an O vacancy with added F near the interface of amorphous SiO2 on amorphous InGaZnO4, 2.2 Å into the amorphous InGaZnO4 from interface 2 by HISS (remark: one site in one model; the defect moves or rebonds away from this site; an unsure charge correction; a lower structure may be missing; not checked against measurements) -> defect passivation energy, F2 molecule reference, mid-gap Fermi level of amorphous InGaZnO4 (negative = energy released) -2.80 eV, passivation reaction energy at the midgap Fermi level of amorphous InGaZnO4, HF consumed and 1/2 H2 formed (negative if exothermic) 0.24 eV
an O vacancy with added F near the interface of amorphous Al2O3 on amorphous InGaZnO4, 0.6 Å into the amorphous Al2O3 from interface 1 by HSE06 (remark: one site in one model; a lower structure may be missing; not checked against measurements) -> defect passivation energy, F2 molecule reference, mid-gap Fermi level of amorphous InGaZnO4 (negative = energy released) -2.52 eV, passivation reaction energy at the midgap Fermi level of amorphous InGaZnO4, HF consumed and 1/2 H2 formed (negative if exothermic) 0.38 eV